First-principles data

According to DFT (PBE), SnGeS2 [Pmn2_1] has a computed minimum direct band gap of 1.212 eV.